Calculated properties

1. F_O defect in a-Ga-Zn-O (Ga/Zn = 1/5), site: O, original bonds: Zn 1.90/1.95/1.99/2.06 Å, Fermi level: CBM, reference states: ½F2 and ½O2: HSE06 (relaxed in HSE06) (remark: a learned potential made the glass; not checked against measurements; one site in one model) E_f (q = +1) -0.28 eV
2. isolated neutral Be–Al diatomic system, for the lowest state found, signed by the polarity of the aluminum end: scalar-relativistic r2SCAN permanent dipole moment (PDM) at R = 0.25 Å -1.39 D, permanent dipole moment (PDM) at R = 0.3 Å -1.03 D, permanent dipole moment (PDM) at R = 0.35 Å -0.62 D, permanent dipole moment (PDM) at R = 0.4 Å -0.35 D, permanent dipole moment (PDM) at R = 0.45 Å -0.10 D, permanent dipole moment (PDM) at R = 0.5 Å 0.08 D
3. bare AlN(10-10), O atom (bonded to Mo) of intact adsorbed MoO2Cl2, coverage 1.08 per nm²: r2SCAN on r2SCAN+rVV10 geometries (remark: partly dissociated, with a bond stretched by over 18%; at best metastable, as a reacted form is lower) Bader effective charge of oxygen in the ground state -0.73 e
4. reactant complex of the gas-phase reaction Al(CH3CH(CH3)O)(CH3)2 + SiH3NHSiH3 → Al(CH3CH(CH3)O)(N(SiH3)2)(CH3) + CH4, singlet; second reactant: a molecular model of an imide bridge; surface modeled: silicon nitride: ωB97M-V//ωB97X-D3(BJ) (remark: not checked against measurements) ΔH(298 K) relative to separated reactants -80.0 kJ mol⁻¹
5. layered hexagonal AlN doped with 25 cat% Nd, held flat, 0 GPa, Al36Nd12N48 quasirandom supercell, single configuration: HSE06 on r2SCAN+rVV10 geometries (remark: not checked against measurements) relative energy with respect to the wurtzite phase 311.1 meV per formula unit
6. Ni adatom on free-standing single-layer 1H-MoS2 containing three empty S columns about one ring, adsorption minimum, periodically repeated 75-atom sheet: r2SCAN+rVV10 highest occupied level relative to vacuum on the atom side -5.74 eV, LUMO energy relative to the vacuum level on the atom's side -5.23 eV
7. gaseous SnH2Br, name: bromodihydridotin: ωB97X-D3(BJ) zero-point energy correction 0.361 eV
8. clean (100)-oriented TiN surface, reaction HexSH → SH* + C6H13* (HexSH = hexanethiol), surface cell area 1.16 nm²: rev-vdW-DF2//r2SCAN+rVV10 (remark: r2SCAN+rVV10 missed its lab check on barriers; crowded by its periodic images) ΔE‡ (from the adsorbed state) 1.07 eV, apparent barrier (transition state vs. separated reactants) -0.05 eV
9. gas-phase reaction Rh(iPr-amd)(C2H4)2 + NH3 → Rh(NH2)(C2H4)2 + HiPr-amd, iPr-amd: N,N'-diisopropylacetamidinato: r2SCAN-D4//PBE0-D3(BJ) (remark: not checked against measurements) reaction enthalpy ΔHr at T = 298 K 113.7 kJ mol⁻¹
10. butanal adsorbed on Si0.5Ge0.5(100)-(2×1), with one H on each dimer atom, coverage 0.82 per nm², reacted: C4H9O (with H from the surface, on Si): HSE06-D3//r2SCAN+rVV10 (remark: not checked against measurements; one random arrangement of the alloy; other products may be lower) energy of reactive adsorption from the gas phase, negative for exothermic adsorption -2.03 eV
11. hydrogenated amorphous carbon with 36 atomic percent hydrogen (simulated as C96H54), reaction C=C + H2O → C(OH)-CH of one molecule with one C=C bond, at one 1.37 Å bond picked for a low product, with the attacked C bonded to 1 H and 2 C, and the double bond's other C to 3 C at angles of 108° and 127° to the bond: rev-vdW-DF2 on r2SCAN+rVV10 geometries (remark: barely checked against measurements; the glass is a bond-switching model; probably about 0.2 eV too low, to judge by coupled cluster on molecules) E(TS) − E(free molecule) − E(empty glass) 2.30 eV, energy barrier relative to the most stable pre-reaction complex at the bond 2.66 eV
12. gaseous tris(diethylamido)aluminium (Al(NEt2)3), Al atom (bonded to 3 N), molecule in isolation: RPBE ΔSCF on r2SCAN+rVV10 geometries (remark: its lab check passed, but lacked some of these elements) EB(Al 2p3/2) − EB(Al 2p3/2 of Al bonded to 3 Cl in gas-phase AlCl3) -3.99 eV
13. gallium(III) nitride [P63mc, hexagonal], ordered substitutional alloy with Be occupying 1/8 of the Ga sites, B4 parent lattice, cell formula Ga7BeN8, cell symmetry P3m1, total charge 0, tensile axis [0001], uniaxial stress conditions: r²SCAN ε_trans (⊥ load, ⊥ [2-1-10]) at ε_axial = +9.7% -1.4 %, ε_trans (⊥ load, ⊥ [2-1-10]) at ε_axial = +10% -1.1 %, ε_trans (⊥ load, ⊥ [2-1-10]) at ε_axial = +12.5% -1.1 %
14. amorphous In2O3, O atom (bonded to 4 In at 2.07 to 2.25 Å), defect-free, quenched sample 2: r²SCAN (remark: such values missed their lab check; a learned potential made the glass) ¹⁷O quadrupolar coupling constant C_Q 3.07 MHz, electric-field-gradient (EFG) asymmetry η 0.60
15. gas-phase dissociation SiMe(CF3)⁻ → SiMe⁻ + CF3: ωB97M-V//ωB97X-D3(BJ) (remark: not checked against measurements) energy change on dissociation at 0 K 3.82 eV
16. diamond-cubic germanium [Fd-3m, cubic], substitutional iridium impurity (IrGe): G₀W₀@r2SCAN + r2SCAN relaxation energies (remark: an unsure finite-size correction; spin-orbit coupling matters here, and is left out; less sure for a partly filled d or f shell; not converged with the cell's size; not checked against measurements) (+/0) charge transition level above the VBM 0.18 eV, (0/-) charge transition level above the VBM 0.49 eV
17. amorphous InGaZnO4 of low density (5.24 g/cm³), Zn atom (bonded to 4 O; to 3 O without the defect; 2.83 Å from the defect) at an O vacancy (charge +2; the missing O was bonded to 1 In, 1 Ga and 1 Zn; nearest metals Ga at 2.1 Å, In at 2.4 Å, Zn at 2.4 Å, Zn at 2.8 Å and In at 3.2 Å): r²SCAN (remark: not checked against measurements; a learned potential made the glass; without the cell's charged background, about 0.2 eV higher per unit of positive charge; with the core hole its sign may differ) initial-state Zn 1s core-level binding energy shift relative to the Zn average in the defect-free film 0.46 eV, Zn 1s binding energy shift without final-state effects, relative to the same atom in the absence of the defect -0.12 eV
18. NH3 adsorbed on amorphous SiO2 with 4.1 Si-CH3 per nm², coverage 0.69 per nm², intact: rev-vdW-DF2//r2SCAN+rVV10 (remark: not checked against measurements; one small patch, and a learned potential made the glass) Ead (negative values indicate attraction to the surface) -0.36 eV
19. iron-doped Hf0.5Zr0.5O2, monoclinic P21/c polymorph, 6.25% cation-site substitution, 1.56% of O sites vacant as compensation, 0 GPa, Hf15Zr15Fe2O63 quasirandom supercell, single configuration: r²SCAN one third of the trace of the static dielectric tensor at fixed strain 19.2, lowest principal clamped static permittivity ε^S 16.3, intermediate principal value of the clamped static dielectric tensor 20.0, largest principal static dielectric constant at fixed strain 21.2
20. gas-phase reaction Ru(cyclo[CHCHCHCHN])(EtCp) + Si(NH2)4 → Ru(EtCp)(NH2) + Si(NH2)3(cyclo[NCHCHCHCH]), second reactant: a molecular model of an amino group; surface modeled: silicon nitride: r2SCAN-D4//ωB97X-D3(BJ) (remark: not checked against measurements) enthalpy change of the reaction at 298 K 181.5 kJ mol⁻¹
21. the aqueous cleavage of the Si-O bond of Si(OH)3-OSiH3 (a cluster model of SiO2) by water (helped by H3PO4), 3 further explicit waters, etchant at 1 mol/L, associative path: DLPNO-CCSD(T)/CBS//B3LYP-D4 plus ωB97M-V/SMD solvation (remark: this method missed its lab check) Gibbs energy of activation at 25 °C taken as the largest increase from the reactants or any preceding minimum 95.5 kJ mol⁻¹, base-10 logarithm of the per-bond Eyring rate in s⁻¹ at 25 °C and an etchant concentration of 1 mol L⁻¹ -3.9
22. interstitial H near the interface of nitrided SiO2 on the polar faces of 4H-SiC, 1.2 Å into the amorphous SiO2 from interface 2, the C face, (000-1), of 4H-SiC against nitrided SiO2, bonded to 1 N at charge +1, bonded to 1 C at charge -1, Fermi level at the VBM of 4H-SiC, against H2 molecules: HISS (remark: one site in one model; its depth differs with its charge; not checked against measurements) E_f (q = +1) -1.85 eV
23. 4H-SiC [P63mc], Zn on Si's site, 4H polytype, hexagonal (h) Si site, charge -2, no free-carrier scattering, 1e20 defects/cm³: HSE06 (partly with r2SCAN force constants) + T-matrix and Boltzmann transport (remark: the same calculation in r2SCAN missed its lab check on dopants that give free carriers; from a small supercell, whose images affect the defect strongly) average phonon-defect scattering rate at 2 THz due to the mass difference only 0.14 ns⁻¹, average phonon-defect scattering rate at 3 THz due to the mass difference only 0.85 ns⁻¹, average phonon-defect scattering rate at 4 THz due to the mass difference only 3.6 ns⁻¹, average phonon-defect scattering rate at 6 THz due to the mass difference only 56 ns⁻¹, average phonon-defect scattering rate at 8 THz due to the mass difference only 120 ns⁻¹, average phonon-defect scattering rate at 12 THz due to the mass difference only 53 ns⁻¹
24. Ru(s) formation from Ru(CH2CHCHCH2)(CO)3(g) and 4 NH3(g) with 4 HCN(g), 3 CO(g) and 7 H2(g) as by-products: r2SCAN+rVV10//rev-vdW-DF2 (remark: this method missed its lab check, putting depositions too far uphill) reaction energy without zero-point or thermal corrections 12.02 eV, reaction free energy at 200 °C with each gas at 1 bar 4.48 eV, reaction free energy at 300 °C with each gas at 1 bar 3.28 eV, reaction free energy at 400 °C with each gas at 1 bar 2.06 eV